Computed values

Formula & Method & Acceptor ionization energy [eV] \\
\hline
GaN (cubic, dopant Mg, dopant density 10^16/cm³, growth temp. 950 °C, anion share 0.7) & VASP (PBEsol with hybrid band edges) & 0.127 \\
SnS, doped with 10^19.2 cm⁻³ Na, grown at 500 °C with anion share 0.9 & HSE (33% exact exchange) & 0.00140 \\
Ge_(1−x)Si_x (x = 15%) doped with 10^19.85 cm⁻³ Ga and grown at 900 °C & HSE (25% exact exchange in Si, 33% in Ge) & 0.0161 \\
GaSe containing 10^17.23 Cd atoms/cm³, grown at 700 °C and anion richness 1 (0 = anion-poor, 1 = anion-rich) & HSE06 with PBEsol spin-orbit shift & 0.256 \\
ZnTe containing 10^16.75 As atoms/cm³, grown at 750 °C and anion richness 0.35 (0 = anion-poor, 1 = anion-rich) & HSE (33% exact exchange) with PBEsol spin-orbit shift & 0.0481 \\
WS2 containing 10^20.38 Nb atoms/cm³, grown at 1100 °C and anion richness 0.75 (0 = anion-poor, 1 = anion-rich) & HSE06 with charged-cell correction & 0.177 \\
beryllium-doped GaSb containing 20 mol% AlSb, with a dopant concentration of 10^19.87 cm⁻³, after growth in 10^−3 bar of hydrogen at 700 °C and anion share 0.92 followed by annealing at 350 °C & HSE (33% exact exchange) with PBEsol spin-orbit shift & 0.0146 \\
SnO containing 10^17.5 Li atoms/cm³, grown at 400 °C and anion richness 1 (0 = anion-poor, 1 = anion-rich) & HSE (33% exact exchange) with charged-cell correction & 0.0606 \\